Computed values

At the r2SCAN with HSE06 band edges level, a native calcium interstitial (Ca_i) in tetragonal Ca2ZnN2 (calcium zinc nitride) (space group I4/mmm, No. 139) (remark: further charges may be stable) shows a unpaired electrons (charge +2) of 0.00, a unpaired electrons (charge +1) of 1 and a unpaired electrons (charge 0) of 0.00.